{"compound": "tin(IV) oxide (SnO2)", "space_group": "#61", "method": "DFT (PBEsol)", "cell parameter a [Å]": 5.496, "unit-cell parameter b [Å]": 9.658, "c lattice constant [Å]": 5.756, "mass per unit volume [g cm⁻³]": 6.553, "mean NN distance [Å]": 2.053, "shortest interatomic contact [Å]": 2.045, "experiment": "SnO2 (tetragonal, P42/mnm): density = 6.9 g/cm³"}